DFT results

Calculations on a Zn atom (bonded to 6 O; to 4 O without the defect; 3.64 Å from the defect) at interstitial H (charge -1; as H on metal; nearest metals In at 1.8 Å, In at 1.9 Å, Ga at 3.1 Å, Ga at 3.2 Å and Zn at 3.4 Å) in amorphous InGaZnO4 (a-InGaZnO4) with LAK on r²SCAN geometries (remark: such values missed their lab check; a learned potential made the glass; usually not the lowest form at this charge; includes a lasting rearrangement of the glass) yield a quadrupole coupling C_Q of ⁶⁷Zn of -12.4 MHz.